First-principles data

[r²SCAN] Si-I, F–vacancy defect pair (F_i–V_Si), lowest-energy configuration for each charge state: P_min (q = 0), lowest principal value of the elastic dipole tensor P_ij (P > 0 for expansion) = -14.5 eV, middle principal value of the elastic dipole tensor P_ij at q = 0 (positive = expands the crystal) = 0.8 eV, elastic dipole tensor, max. principal value (q = 0, > 0 for expansion) = 7.0 eV
[r²SCAN] baddeleyite-type HfO2, Sn dopant on a Hf site (SnHf), lowest-energy configuration for each charge state (remark: not checked against measurements): P_min (q = -2, E_F at VBM), lowest principal value of the elastic dipole tensor P_ij (P > 0 for expansion) = 15.5 eV, median eigenvalue of P_ij for q = -2 and E_F = E_v (positive = lattice expansion) = 17.1 eV, largest principal value of the elastic dipole tensor in charge state -2 with the Fermi level at the VBM (positive for lattice expansion) = 25.9 eV
[DD-r2SCAN] wurtzite GaN (P63mc), interstitial Au, in its lowest form at each charge (remark: not checked against measurements): P_min (q = +2, E_F at VBM), lowest principal value of the elastic dipole tensor P_ij (P > 0 for expansion) = 28.0 eV, median eigenvalue of P_ij for q = +2 and E_F = E_v (positive = lattice expansion) = 29.6 eV, largest principal value of the elastic dipole tensor in charge state +2 with the Fermi level at the VBM (positive for lattice expansion) = 38.0 eV
[DD-r2SCAN] hexagonal La2O3, Sc dopant on a La site (ScLa), lowest-energy configuration for each charge state (remark: not checked against measurements): P_min (q = 0), lowest principal value of the elastic dipole tensor P_ij (P > 0 for expansion) = -8.0 eV, middle principal value of the elastic dipole tensor P_ij at q = 0 (positive = expands the crystal) = -8.0 eV, elastic dipole tensor, max. principal value (q = 0, > 0 for expansion) = -2.1 eV
[GGA-PBEsol] Mo (Im-3m), Zr on Mo's site next to a vacancy of Mo, in the lowest form on its migration path (remark: this method missed its lab check): lowest eigenvalue of the elastic dipole tensor (positive for lattice expansion) = -4.9 eV, median of the three elastic dipole tensor eigenvalues (positive when the crystal tends to expand) = -0.4 eV, largest principal value of the elastic dipole tensor (positive for lattice expansion) = -0.4 eV
[RPBE] fluorite-type NiSi2, Hf dopant on a Ni site (HfNi) (remark: not checked against measurements): lowest eigenvalue of the elastic dipole tensor (positive for lattice expansion) = 19.2 eV, median of the three elastic dipole tensor eigenvalues (positive when the crystal tends to expand) = 19.8 eV, largest principal value of the elastic dipole tensor (positive for lattice expansion) = 19.8 eV
[r²SCAN] monoclinic ZrO2 (P21/c, #14), C dopant on an O site (CO), lowest-energy configuration for each charge state (remark: the supercell may bias an open shell's anisotropy; not checked against measurements): P_min (q = +3, E_F at VBM), lowest principal value of the elastic dipole tensor P_ij (P > 0 for expansion) = -6.9 eV, median eigenvalue of P_ij for q = +3 and E_F = E_v (positive = lattice expansion) = 0.5 eV, largest principal value of the elastic dipole tensor in charge state +3 with the Fermi level at the VBM (positive for lattice expansion) = 6.6 eV
[r²SCAN] rutile SnO2 (P42/mnm), Ag on Sn's site, in its lowest form at each charge (remark: not checked against measurements): P_min (q = +1, E_F at VBM), lowest principal value of the elastic dipole tensor P_ij (P > 0 for expansion) = -6.1 eV, median eigenvalue of P_ij for q = +1 and E_F = E_v (positive = lattice expansion) = -2.1 eV, largest principal value of the elastic dipole tensor in charge state +1 with the Fermi level at the VBM (positive for lattice expansion) = -2.0 eV